interstitial La atom in a-SiO₂ with an OH:Si ratio of 1:6, charge state 0, ground-state site in each structural model, averaged over models by DFT (r2SCAN) (remark: the glass is a bond-switching model) → net atomic charge of La from Bader analysis 1.94 e, total spin magnetic moment 1 μ_B